Calculated properties

We ran HSE12s+SOC on the tetragonal KSe2Tl(100) surface (I4/mcm, no. 140) (12.0 Å thick layer) and found that its ionisation energy is 6.15 eV. When tetragonal Ba4Nb3O10 (I4/mmm, no. 139) is calculated with HSE06, the electronic density of states near the Fermi level (within about 0.4 eV) is 0.232 states/eV per atom. When the tetragonal CHfN2Nb2(110) surface (I4mm, no. 107) (4.4 Å thick layer) is calculated with r²SCAN+SOC (remark: doubtful: it includes the strain energy of another functional's geometry), the surface energy γ is 1.52 J m-2. We ran r2SCAN on Sb_Se in a sheet of ordered GaSe0.5S0.5 (site fraction 1/8) (remark: doubtful) and found that its electron affinity (EA) is 5.48 eV.